At the PBEsol level, CeIrAl$_{4}$Ga$_{2}$ (space group P4/mmm, #123) (on the lattice of CeIrAl4Si2) shows a nearest-neighbor distance averaged over all atoms of 2.538 Å and a mean first-shell distance at the Ga site of 2.308 Å.
According to PBEsol, MnPbF$_{6}$ (space group P-1, #2) (on the lattice of MnSnF6) has a nearest-neighbor distance averaged over all atoms of 1.889 Å and a ⟨d⟩ from the Pb site to its 6 NNs of 2.447 Å.
At the PBEsol level, Pt2Fe5Pd (space group Imm2) (on the lattice of Mn2Fe5Pd) (remark: doubtful) shows a nearest-neighbor distance averaged over all atoms of 2.404 Å and a ⟨d⟩ from the Pt site to its 12 NNs of 2.513 Å.
According to r2SCAN, Hf$_{5}$Ge$_{3}$ (space group P6$_{3}$/mcm, #193) (-1.5% biaxial strain in the (0001) plane, other dimensions held) has a nearest-neighbor distance averaged over all atoms of 2.701 Å, a shortest bond length from Ge to its first coordination sphere of 2.681 Å and a longest Ge bond length in the first coordination shell of 3.251 Å.
At the r2SCAN level, Zr$_{5}$Al$_{2}$B$_{3}$ (space group R-3m, #166) (on the lattice of Zr5Al2C3) shows a nearest-neighbor distance averaged over all atoms of 2.468 Å and a ⟨d⟩ from the B site to its 6 NNs of 2.359 Å.
At the HSE06+D3 level, Sc$_{2}$H$_{2}$FBr$_{3}$ (space group P3m1, #156) (+2.25% shear strain between [11-20] and [0001]) shows a nearest-neighbor distance averaged over all atoms of 2.323 Å, a shortest bond length from Br to its first coordination sphere of 2.736 Å and a longest Br bond length in the first coordination shell of 2.993 Å.
According to PBEsol, Tl$_{2}$Pd$_{3}$Se$_{4}$ (space group Fmmm, #69) (on the lattice of Tl2Ni3Se4) has a nearest-neighbor distance averaged over all atoms of 2.618 Å and a ⟨d⟩ from the Pd site to its 4 NNs of 2.455 Å.
According to PBEsol, Ag$_{2}$CrS$_{2}$F (space group P-3m1, #164) (spins tetrahedral) has a nearest-neighbor distance averaged over all atoms of 2.439 Å.